Simulation summary

1. hydroxylated monoclinic HfO2(-111), with 2.3 terminal OH, 2.3 bridging OH and 2.3 H2O per nm², surface O atom (bonded to Hf, and to Si of the adsorbate; accepting an H bond from O; 0.3 Å below the adsorbate-free surface's top heavy atom) beside the adsorbed product of the step O-H* + SiH(NMe2)3 → O-SiH(NMe2)2* + HNMe2, coverage 0.76 per nm²: r²SCAN+rVV10 (remark: the product may have lower forms) bond length O-Hf 2.10 Å, bond length O-Si (to the adsorbate) 1.61 Å, hydrogen-bond length from H to its acceptor (accepted from O) 1.68 Å